DFT results

HSE06 on r²SCAN geometries gives an In atom (bonded to 5 O; 2.73 Å from the defect) at interstitial H (charge -1; as a hydroxyl; nearest metals Ga at 2.4 Å, In at 2.5 Å, In at 2.7 Å, In at 2.9 Å and In at 3.1 Å) in a-InGaZnO4 (remark: such values missed their lab check, which had only other elements; a learned potential made the glass; metals trap two of the electrons, and in HSE06 such forms are almost never as stable as charge +1; includes a lasting rearrangement of the glass) a C_Q(¹¹⁵In) of 348 MHz.
HSE06 on r²SCAN geometries predicts that an In atom (bonded to 5 O; 3.76 Å from the defect) at interstitial H (charge -1; as a hydroxyl; nearest metals In at 2.7 Å, In at 2.7 Å, In at 2.9 Å, In at 3.0 Å and Ga at 3.0 Å) in amorphous phase of In-Ga-Zn-O with 3:1:1 cation stoichiometry (remark: such values missed their lab check, which had only other elements; a learned potential made the glass; metals trap two of the electrons, and in HSE06 such forms are almost never as stable as charge +1) has a C_Q(¹¹⁵In) of -87 MHz.